DFT results

| formula | symmetry | system | theory | remark | formation energy from the elements [eV per atom] |
|---|---|---|---|---|---|
| MnCo2Zn | Fm-3m | - | DFT (r2SCAN) | - | 0.00 |
| Nb2NiAl3 | P63/mmc | - | DFT-PBEsol | - | -0.52 |
| Cs3Rb3Bi2 | P3m1 | - | r²SCAN-L | doubtful: it includes the strain energy of another functional's geometry | -0.45 |
| Rb2LiSbF6 | Fm-3m | - | DFT-PBEsol | - | -2.63 |
| Cd5ZnS3Te3 | Cm | - | hybrid DFT (HSE06) | - | -0.65 |
| Zr6NO | R-3 | - | DFT-PBEsol | - | -1.26 |
| Nb2SSeTe2 | P3m1 | P3m1 order with 4% unlike pairs | DFT (LDA) | doubtful: it includes the strain energy of another functional's geometry | -0.73 |
| CuGaCl3Br | P1 | - | DFT-PBEsol | - | -0.91 |